| crystal | symmetry | case | theory | remark | result |
|---|---|---|---|---|---|
| SnSc2MgO6(10-10) | P-3m1, No. 164 | 11.6 Å thick | r2SCAN+D3(BJ)-ATM | - | surface energy 0.94 J/m2 |
| LaAlGe | - | (110) film, about 8 Å thick, with In for the outermost Al | DFT-PBEsol | - | density of states within about 0.2 eV of the Fermi level 0.504 states/eV per atom |
| D024 Pt3Zr(0001) | - | 16.2 Å thick | hybrid DFT (HSE06) | - | density of states within about 0.2 eV of the Fermi level 0.207 states/eV per atom |
| ZnRb2AsH | P21/m, No. 11 | neutral Rb monovacancy (17-fold site), calculated in a cell of 30 atoms | SCAN+rVV10 | - | computed widest gap near the Fermi level 1.676 eV; computed gap between filled and empty levels 0.000 eV |
| ZrSHCl | R3m, No. 160 | neutral Zr monovacancy, calculated in a cell of 28 atoms | rev-vdW-DF2 | doubtful | net spin moment of the cell 0.211 μB; largest spin moment on one atom 0.025 μB |
| PtSnNbS6 | P3m1, No. 156 | Al on the Pt site, 1 out of 4 | DFT (r2SCAN) | doubtful: it includes the strain energy of another functional's geometry | substitution energy -1.11 eV |
| YCa2SrSe4 | P2/m, No. 10 | neutral Sr self-interstitial, 32-atom cell, chemical potentials of the pure elements | mBEEF | doubtful: it includes the strain energy of another functional's geometry | formation energy 5.16 eV |
| HgSe | Pmmn | (100) surface, 8.7 Å film | DFT (r2SCAN) | - | electron affinity 4.72 eV |
| La2SbSe | R-3m, No. 166 | - | DFT (LDA) | doubtful: it includes the strain energy of another functional's geometry | formation energy -1.62 eV/atom |
| NiAuSb | F-43m, No. 216 | Pt on the Au site, 1 out of 8 | rSCAN | - | density of states within about 0.4 eV of the Fermi level 0.540 states/eV per atom |
| VSiO3 | C2/c | - | DFT (r2SCAN) | not the ground state | net magnetic moment 0.60 μB/atom |
| AgNCO | R-3, No. 148 | Co on the Ag site, 1 out of 6 | hybrid DFT (HSE06) | - | substitution energy -0.45 eV |
| HfLi2Br6 | P-31m, No. 162 | neutral Li monovacancy, calculated in a cell of 27 atoms | HLE16 | - | net spin moment of the cell 0.998 μB; largest spin moment on one atom 0.138 μB |
| Ta2MoCo9 | P-3m1 | (0001) surface, 6.2 Å film | DFT-PBEsol | - | work function 4.98 eV |
| potassium μ-oxo-bis(pentachlororuthenate(IV)) (K4Ru2OCl10) | I4/mmm, No. 139 | - | hybrid DFT (HSE06) | doubtful: the cells may be in different spin or electronic states, so their differences needn't come from the stated change | computed widest gap near the Fermi level 1.637 eV; computed gap between filled and empty levels 1.585 eV |
| Mg4PdBi | C2/c | - | DFT (r2SCAN) | - | formation energy -0.34 eV/atom |
| Al4GaIr | Fddd, No. 70 | Fe on the Ir site, 1 out of 4 | DFT (r2SCAN) | - | density of states within about 0.4 eV of the Fermi level 0.377 states/eV per atom |
| Ga8Te3Se4S | P1, No. 1 | Bi on the Te site (site 1 of 3), 1 out of 6 | rVV10 | - | computed gap between filled and empty levels 0.000 eV |
| CuMg5(10-10) | P-62m, No. 189 | 13.8 Å thick | DFT (r2SCAN) | - | work function 3.43 eV |
| HgCdMg2TeSe3 | P1, No. 1 | - | PET-OMAD-S (machine-learned potential) | - | volume 28.8 Å³/atom |
| Ga2Cu2ScMg | P-3m1, No. 164 | Ag on the Cu site, 1 out of 12 | DFT (r2SCAN) | - | density of states within about 0.4 eV of the Fermi level 0.399 states/eV per atom |
| MoZrHfS6 | P312, No. 149 | - | DFT (LDA) | - | bulk modulus 56 GPa |
| AlAuTi(110) | I4mm, No. 107 | 8.3 Å thick | hybrid DFT (HSE06) | - | computed band gap 0.00 eV |
| YMn2Ga4 | I4/mmm | (101) surface, 4.0 Å film | hybrid DFT (HSE06) | - | work function 4.55 eV |
| Co2FeTi3 | P4/mmm, No. 123 | - | DFT (r2SCAN) | doubtful | density of states within about 0.4 eV of the Fermi level 0.549 states/eV per atom; spin polarisation near the Fermi level 51.17 %; largest spin moment on one atom 1.470 μB |
| Mo2WVSe5Te3 | Pm | - | r2SCAN-L | doubtful: it includes the strain energy of another functional's geometry | energy of mixing from Mo3VSe5Te3 and W3VSe5Te3 in the Pm structure -3.628 meV/atom |
| Zn2RhHf | Cmm2, No. 35 | - | DFT (r2SCAN) | - | bulk modulus 129 GPa |
| vanadium tetraphosphide (VP4) | C2/c, No. 15 | (001) slab, 8.1 Å thick | DFT (r2SCAN) | - | mean distance to the nearest neighbour 2.211 Å; distance between the film's outermost nuclei 6.575 Å; shortest distance between two atoms 2.185 Å |
| PtIrW2(110) | P4/mmm, No. 123 | 7.7 Å thick | HSE12s | - | computed band gap 0.00 eV |
| Ga4ZnIr | I4/mcm, No. 140 | neutral Zn monovacancy, 24-atom cell, chemical potentials of the pure elements | DFT-PBEsol | - | formation energy 0.90 eV |
| Pd4PtFe5(110) | P4/mmm, No. 123 | 7.6 Å thick | DFT-PBEsol | - | computed band gap 0.00 eV |
| Nb6WPd | I4/mmm | (100) surface, 6.9 Å film | DFT-PBEsol | - | work function 4.46 eV |